BiSb5Te5Se (P3m1)
functional: PBE+D4
alloy formation enthalpy from the P3m1 parent compounds Bi6Te5Se and Sb6Te5Se: 13.56 meV per atom